DFT results

| Crystal | Space group | Method | Calculated E_g^dir [eV] |
|---|---|---|---|
| ZrS2O6 | P-3m1 | LDA | 3.872 |
| CO2 | No. 180 | HSE06 | 8.810 |